Simulation summary

tetragonal NbTaSe (space group P4/nmm, #129); the Boltzmann equation for a metal (r²SCAN, scaled by Ziman's formula, with PBEsol's spin-orbit correction); ρph(77 K) from Ziman's formula (r2SCAN, with any SOC correction): 17.39 μΩ cm
Ta2Re (space group P-3m1); the Boltzmann equation for a metal (r²SCAN, scaled by Ziman's formula, with PBEsol's spin-orbit correction); ρph(77 K) from Ziman's formula (r2SCAN, with any SOC correction): 1.01 μΩ cm
tetragonal Ta₇BaO₉ (space group P4/mmm, #123); the Boltzmann equation for a metal (r²SCAN, scaled by Ziman's formula, with PBEsol's spin-orbit correction); ρph(77 K) from Ziman's formula (r2SCAN, with any SOC correction): 5.02 μΩ cm
hexagonal ordered Hf₀.₁₂₅Zr₀.₈₇₅ (space group P6̄m2, #187), spin-orbit: if heavy; the Boltzmann equation for a metal (r²SCAN, scaled by Ziman's formula, with PBEsol's spin-orbit correction); ρph(77 K) from Ziman's formula (r2SCAN, with any SOC correction): 8.26 μΩ cm
monoclinic Zr₄GeTe₅ (space group C2/m, #12); the Boltzmann equation for a metal (r²SCAN, scaled by Ziman's formula, with PBEsol's spin-orbit correction); ρph(77 K) from Ziman's formula (r2SCAN, with any SOC correction): 16.41 μΩ cm
cubic Pt₇Sb (space group Fm3̄m, #225); the Boltzmann equation for a metal (r²SCAN, scaled by Ziman's formula, with PBEsol's spin-orbit correction); ρph(77 K) from Ziman's formula (r2SCAN, with any SOC correction): 15.51 μΩ cm
BaZr4Te8 (space group P-3m1), spin-orbit: if heavy; the Boltzmann equation for a metal (r²SCAN, scaled by Ziman's formula, with PBEsol's spin-orbit correction); ρph(77 K) from Ziman's formula (r2SCAN, with any SOC correction): 28.35 μΩ cm
orthorhombic Ir₂Mg₃P₂ (space group Cmcm, #63); the Boltzmann equation for a metal (r²SCAN, scaled by Ziman's formula, with PBEsol's spin-orbit correction); ρph(77 K) from Ziman's formula (r2SCAN, with any SOC correction): 16.95 μΩ cm